DFT results

Q: What does LAK on r²SCAN geometries give for a Ga atom (bonded to 5 O at 1.87 to 2.05 Å) in a-InGaZnO4 (cooling rate 3 K/ps) (quenched, defect-free, sample ID 8) (remark: such values missed their lab check; a learned potential made the glass)?
A: The nuclear quadrupole coupling constant C_Q of ⁷¹Ga is 10.5 MHz.

Q: What does PBE0-D3(BJ)//ωB97X-D3(BJ) give for the dissociation of an isolated TaH2F molecule into TaHF and H⁻ upon capture of a free electron (remark: not checked against measurements; a ground state's spin is unsure)?
A: The thermochemical threshold at 0 K is 2.62 eV.

Task: estimate the transition-state theory on PBE0-D3(BJ) result for the gas-phase reaction AlMe2Cl + HF → AlMe2F + HCl (remark: not checked against measurements; the saddle lies below the separated products; the reactants first form a complex; the barrier from the reactants' complex may be much higher).
Answer: log10 of the effective first-order rate constant in s⁻¹ for 100 Pa of coreactant at 200 °C 6.9, log10 of the effective first-order rate constant in s⁻¹ for 100 Pa of coreactant at 300 °C 6.1 and log10 of the effective first-order rate constant in s⁻¹ for 100 Pa of coreactant at 400 °C 5.6

Task: estimate the ωB97M(2)//PBE0-D3(BJ) result for the gas-phase reaction Ge(C5Me5)2 → Ge(C5Me5) + C5Me5 (remark: not checked against measurements).
Answer: bond dissociation enthalpy (BDE) at 298 K 260.0 kJ mol⁻¹